Calculated properties

At the DFT-PBEsol level, a Se_{I} center in Rb2BrI (space group P4/mmm, #123) (1 out of 8) shows a substitution energy of 2.74 eV.
At the DFT (LDA) level, an Au_{Pt} center in fluorite-type PtGa2 (space group Fm-3m, #225) (1 out of 8) (remark: doubtful: it includes the strain energy of another functional's geometry) shows a substitution energy of 0.87 eV.